Within r2SCAN+rVV10, the reaction N-H* + HfCp(NMe2)3 → N-Hf(C5H5)(NMe2)2* + HNMe2 (HfCp(NMe2)3 = (cyclopentadienyl)tris(dimethylamido)hafnium) on β-Si3N4(0001) with 6.0 Si-H and 6.0 NH per nm² (1.50 nm² cell) (remark: not checked against measurements) is found to have a reaction energy including product desorption, relative to the separated reactants of 0.05 eV.

Within transition-state theory on r2SCAN+rVV10 (no better than guessing on published processes), the initial uptake of tris(acetylacetonato)ruthenium with no inhibitor on Ru(0001) (bare) against a-Si3N4 terminated by NH2 at 4.3 per nm² and NH at 4.3 per nm² (precursor at 10 Pa) (remark: this method missed its lab check on sticking probabilities; first steps on ideal surfaces, not a film's selectivity; one patch of a glass that a learned potential made; the slab has a lower form; this approach missed its lab check on selectivity; uptake on Ru(0001) may be too high) is found to have an orders of magnitude by which uptake on Ru(0001) is faster than on Si3N4 at 150 °C of 14.2, an orders of magnitude by which uptake on Ru(0001) is faster than on Si3N4 at 250 °C of 13.0 and an orders of magnitude by which uptake on Ru(0001) is faster than on Si3N4 at 350 °C of 12.1.

Within transition-state theory on ωB97M-V//r2SCAN+rVV10, MoF6 adsorbed on aminated monoclinic HfO2(001), with 3.8 bridging NH2 and 3.8 bridging OH per nm² (1.06 nm² cell, gas at 10 Pa) (remark: not checked against measurements; includes a surface proton's move; the slab has a lower form) is found to have a log10 of the fractional coverage of physisorbed or chemisorbed intact molecules in equilibrium with the gas at 250 °C, not counting reactions of -0.4.

Within r2SCAN+rVV10, the reaction Hf(MeCp)2Me2 → Hf(MeCp)2Me* + Me* (Hf(MeCp)2Me2 = dimethylbis(methylcyclopentadienyl)hafnium) at a full inhibitor layer of butanethiol (bound by BuSH → C4H9S* + ½ H2; 6.1 per nm²), less one molecule per cell, on bare Cu(111) (1.48 nm² cell) (remark: not checked against measurements; a higher saddle may lie on the way; a surface atom is drawn up, over an unknown barrier; from a constrained structure, not a true saddle; its electronic state is in doubt; the inhibitors move aside, over an unknown barrier) is found to have a transition-state energy referenced to the reactants at infinite separation of 2.80 eV, an ETS − EIS, with the adsorbed state as initial state (IS) of 3.47 eV and a shift of the transition-state energy by the inhibitor, inhibited less uninhibited surface, each at its best site of 3.27 eV.